Simulation summary

* Ca2MgCo2 in Immm: DFT (PBEsol) magnetization M 0.29 μ_B/atom
* NaMoGa2F6 in Fm-3m: MVS magnetization M 0.30 μ_B/atom
* Co2GeS4 in I-42m: r²SCAN0 (remark: doubtful: it relaxed to a cell whose proportions differ from the given one's by over 8%) magnetization M 0.00 μ_B/atom
* YCo2NiB in P4/mmm, keeping the YRh2NiB lattice: r2SCAN meta-GGA magnetization M 0.58 μ_B/atom
* Cd2Fe3Si in R-3m: vdW-DF-cx magnetization M 0.99 μ_B/atom
* NbCoGa2 in P4/mmm, uniaxial strain ∥ [100]: -2%: HSE12s magnetization M 0.43 μ_B/atom
* SrInFeF6 in P3m1: HSE06 hybrid DFT magnetization M 0.56 μ_B/atom
* MgTiPt2 in P4/mmm: r²SCAN+SOC magnetization M 0.15 μ_B/atom
* MgFe2O3 in C2/m, at 1.5 GPa: AM05 (remark: not the ground state) magnetization M 0.00 μ_B/atom
* FePd2Cu in P4/mmm, uniaxial [001] strain of +1.5%, laterally clamped: r²SCAN+rVV10 magnetization M 0.94 μ_B/atom
* Fr2MnI4Cl2 in I4/mmm: HSE06 hybrid DFT magnetization M 0.33 μ_B/atom
* MgFeNi2C in P4/mmm, -1.5% uniaxial strain along [100]: DFT (PBEsol) magnetization M 0.02 μ_B/atom
* VHfTaO6 in P42nm: r2SCAN meta-GGA magnetization M 0.22 μ_B/atom
* Ta3Fe3Ni3AlGa2 in Imm2: DFT (PBEsol) magnetization M 0.33 μ_B/atom
* SrNi in P6_3/mmc, keeping the BaNi lattice: r2SCAN meta-GGA magnetization M 0.21 μ_B/atom
* MnAl in Pm-3m, +2% biaxial strain in the (111) plane: TPSS magnetization M 1.59 μ_B/atom
* SrMn2NAs in Cmcm: optB88-vdW magnetization M 0.00 μ_B/atom
* Mg2VI6 in P-31m: rVV10 magnetization M 0.33 μ_B/atom
* Fe6SnGe in P4/mmm: r²SCAN+rVV10 magnetization M 1.97 μ_B/atom
* GdRbO2 in R-3m: HSE12s magnetization M 1.75 μ_B/atom
* SrNiMnZn in R3m: SCAN+rVV10 magnetization M 1.07 μ_B/atom
* KDyTe2 in R-3m: PBEsol+U magnetization M 1.25 μ_B/atom
* TiCo3B in Pm-3m, keeping the ZrCo3B lattice: r2SCAN meta-GGA (remark: doubtful) magnetization M 0.60 μ_B/atom
* CoNiTe2O2 in P4mm, +1.2% (001) biaxial strain: r2SCAN meta-GGA magnetization M 0.57 μ_B/atom
* Mn3MoS8 in R-3m: r²SCAN+rVV10 magnetization M 0.92 μ_B/atom
* MoZr2Se3Te3 in Cm: DFT-LDA (remark: not the ground state) magnetization M 0.13 μ_B/atom
* NbRhCo4 in F-43m: DFT (PBEsol) magnetization M 0.94 μ_B/atom
* TiAuCl6 in P-1, keeping the ZrAuCl6 lattice: r2SCAN meta-GGA magnetization M 0.12 μ_B/atom
* Mo3Rh2Co in P-6m2, at 4 GPa: DFT (PBEsol) magnetization M 0.06 μ_B/atom
* Cu3AuF8 in C2/m: HSE06+D3(BJ) (remark: not the ground state) magnetization M 0.17 μ_B/atom
* VCo in Pm-3m, keeping the VRu lattice: HSE06 hybrid DFT magnetization M 1.01 μ_B/atom
* FeCo4Mn in P6/mmm, +1.2% uniaxial strain along [0001]: PBEsol+SOC (remark: doubtful) magnetization M 0.66 μ_B/atom